Calculated properties

Calculations on a Mn(Ga) center in zinc-blende gallium(III) phosphide (F-43m) (charge 0, spin 2, about C3v symmetry, nucleus: P with 4 Ga at 2.35 to 2.36 Å, 5.95 Å from the atom with the most spin, mean of 6 alike) with PBEsol on HSE06 geometries (remark: the isotropic part lacks core polarization; in a test radical the isotropic part was over 25% off the all-electron value) yield an isotropic ³¹P hyperfine coupling constant of 7.47 MHz and a dipolar ³¹P hyperfine coupling T (A∥ = A_iso + 2T) of 0.92 MHz.